{"compound": "SrPtAl3", "space_group": "Fmm2", "method": "PET-OMAD-S (machine-learned potential)", "volume [Å^3/atom]": 20.4}
{"compound": "La2Pd4ZnAl3 intermetallic", "space_group": "#21", "system": "Tl substitutional on Al (4-fold site), 1 in 9", "method": "HSE06 hybrid DFT", "remark": "doubtful: it relaxed to a cell whose proportions differ from the given one's by over 8%", "density of electronic states g(E) within roughly 0.4 eV on either side of the Fermi level [states/eV per atom]": 0.465}
{"compound": "Sn2SiGeO8", "space_group": "I-4m2", "method": "SevenNet-0 (machine-learned potential)", "bulk elastic modulus [GPa]": 184}
{"compound": "BCuS2", "space_group": "#122", "system": "Bi substitutional on Cu, 1 in 8", "method": "r2SCAN meta-GGA", "ΔE_sub [eV]": 6.07}
{"compound": "ordered Cd0.6Zn0.4S0.2Se0.8", "space_group": "#8", "system": "neutral Se self-interstitial, 30-atom cell", "method": "DFT-LDA", "calculated largest gap near E_F [eV]": 0.266, "calculated energy separation between the highest filled and lowest empty states [eV]": 0.266}
{"compound": "YCoSb2", "space_group": "P4/nmm", "method": "MACE-MPA-0 (machine-learned potential)", "volume [Å^3/atom]": 22.3}
{"compound": "ZrRhAs", "space_group": "F-43m", "system": "(110) surface, 8.5 Å film", "method": "HLE17", "calculated lowest direct bandgap [eV]": 0.383}
{"compound": "magnesium mercury zinc telluride (Mg2Hg3Zn2Te7)", "space_group": "#8", "method": "DFT (PBEsol)", "bulk elastic modulus [GPa]": 42}
{"compound": "ZrCu4Al intermetallic", "space_group": "#216", "system": "Sn substitutional on Al, 1 in 4", "method": "r2SCAN meta-GGA", "ΔE_sub [eV]": 0.82}
{"compound": "Mg2ZnO3", "space_group": "Ama2", "system": "(010) surface, 11.9 Å film", "method": "DFT-LDA", "remark": "doubtful: it includes the strain energy of another functional's geometry", "γ_surf [J/m²]": 0.93}
{"compound": "As2CsKP", "space_group": "#69", "system": "Ge substitutional on As, 1 in 12", "method": "DFT-LDA", "remark": "doubtful", "net spin magnetic moment per cell [μ_B]": 0.491, "maximum site-projected spin moment [μ_B]": 0.119}
{"compound": "RhPdNiAl intermetallic", "space_group": "#216", "system": "(110)-oriented surface, 4.2 Å film", "method": "r2SCAN meta-GGA", "density of electronic states g(E) within roughly 0.2 eV on either side of the Fermi level [states/eV per atom]": 0.797, "spin polarization ratio near the Fermi energy [%]": -51.10, "maximum site-projected spin moment [μ_B]": 1.023}
{"compound": "Ir3S2Te4", "space_group": "#12", "method": "HSEsol", "density of electronic states g(E) within roughly 0.4 eV on either side of the Fermi level [states/eV per atom]": 0.149}
{"compound": "CrB-type vanadium monoboride", "system": "(100)-oriented surface, 4.5 Å film", "method": "SCAN+rVV10", "remark": "doubtful: it includes the strain energy of another functional's geometry", "γ_surf [J/m²]": 4.81}
{"compound": "cadmium mercury oxide (Cd2HgO3)", "space_group": "#166", "method": "HSE06 hybrid DFT", "calculated lowest direct bandgap [eV]": 1.541}
{"compound": "ordered Sn0.25Ge0.5Si0.25Te2", "space_group": "#81", "method": "AM05", "remark": "doubtful: it includes the strain energy of another functional's geometry", "E_f [eV atom⁻¹]": -0.01}
{"compound": "strontium beryllium nitride (SrBe2N2)", "space_group": "#140", "system": "(101)-oriented surface, 8.9 Å film", "method": "r2SCAN+rVV10", "E_vac − E_VBM [eV]": 3.85}
{"compound": "AgAl3", "space_group": "P4/nmm", "system": "(100) surface, 12.9 Å film", "method": "DFT (PBEsol)", "calculated E_g [eV]": 0.00}
{"compound": "ordered SrCuSi0.75Ge1.25", "space_group": "#8", "method": "GAM", "remark": "doubtful: it includes the strain energy of another functional's geometry", "mixing energy relative to SrCuSi2 and SrCuGe2 in the Cmcm structure [meV per atom]": 9.146}
{"compound": "MnAg3S4", "space_group": "I-42m", "method": "HSE06 hybrid DFT", "calculated E_g [eV]": 0.00}
{"compound": "TaMoRh8", "space_group": "Cmmm", "method": "vdW-DF-cx", "volume [Å^3/atom]": 14.2}
{"compound": "CdInGaSe2Te2", "space_group": "C2", "system": "neutral Te vacancy, 35-atom cell, from the pure elements", "method": "DFT-LDA", "remark": "doubtful: it includes the strain energy of another functional's geometry", "defect formation energy [eV]": 2.24}
{"compound": "ordered PbCdS0.5Se1.5", "space_group": "#1", "method": "HSE06 hybrid DFT", "calculated largest gap near E_F [eV]": 1.925, "calculated energy separation between the highest filled and lowest empty states [eV]": 1.925}
{"compound": "zirconium(IV) sulfide", "system": "(001)-oriented film, about 13 Å thick, with O for the outermost S", "method": "DFT (PBEsol)", "avg. NN distance r_NN [Å]": 2.361, "thickness t measured between outermost atomic centres [Å]": 10.21, "distance from a substituent to the closest unsubstituted atom of the slab [Å]": 1.978}
{"compound": "indium gallium aluminum antimonide (In3Ga2Al2Sb7)", "space_group": "#8", "system": "neutral In vacancy (site 2 of 3), 42-atom cell", "method": "PBEsol+D3", "remark": "doubtful: the moment doesn't fit the electron count, so bands are partly filled on this k-mesh", "net spin magnetic moment per cell [μ_B]": 0.714, "maximum site-projected spin moment [μ_B]": 0.203}
{"compound": "Br2I2K2Pt", "space_group": "#65", "method": "TPSS", "average electron effective mass [m₀]": 0.53}
{"compound": "Cu3F4H2O2", "space_group": "#14", "system": "neutral Cu vacancy (site 2 of 2), 44-atom cell", "method": "r2SCAN+D3(BJ)", "remark": "not the ground state", "calculated largest gap near E_F [eV]": 0.479, "calculated energy separation between the highest filled and lowest empty states [eV]": 0.256}
{"compound": "Y3Au2Ga intermetallic", "space_group": "#123", "system": "(110)-oriented surface, 7.5 Å film", "method": "r2SCAN meta-GGA", "density of electronic states g(E) within roughly 0.2 eV on either side of the Fermi level [states/eV per atom]": 0.871}
{"compound": "rubidium copper tantalum selenide (Rb2CuTaSe4)", "space_group": "#70", "system": "(010)-oriented surface, 17.3 Å film", "method": "HSE06 hybrid DFT", "avg. NN distance r_NN [Å]": 2.679, "slab thickness d between the centres of the outermost atoms [Å]": 16.64, "minimum atomic pair distance r_min [Å]": 2.388}
{"compound": "SrCaGe2N2", "space_group": "P21/m", "method": "HSEsol", "density of electronic states g(E) within roughly 0.4 eV on either side of the Fermi level [states/eV per atom]": 0.154}
{"compound": "Fe2PtAu", "space_group": "P4/mmm", "system": "(110) surface, 5.7 Å film", "method": "DFT (PBEsol)", "work function Φ [eV]": 4.94}
{"compound": "Ta3Mo2Rh intermetallic", "space_group": "#123", "system": "(101)-oriented surface, 9.1 Å film", "method": "r2SCAN meta-GGA", "work function Φ [eV]": 3.57}